Simulation summary

r²SCAN predicts that an O atom (bonded to 1 In, 2 Ga and 1 Zn; 3.96 Å from the defect) at interstitial H (charge -1; as H on metal; nearest metals Ga at 1.8 Å, Zn at 1.8 Å, Zn at 2.0 Å, Ga at 2.7 Å and In at 3.5 Å) in amorphous InGaZnO4 generated with a cooling rate of 270 K/ps (remark: not checked against measurements; a learned potential made the glass; usually not the lowest form at this charge; without the cell's charged background, about 0.2 eV higher per unit of positive charge; with the core hole its sign may differ) has an initial-state O 1s binding energy relative to the average for oxygen in the defect-free film of 0.12 eV and an O 1s binding energy shift in the initial-state approximation, relative to the same atom without the defect of -0.24 eV.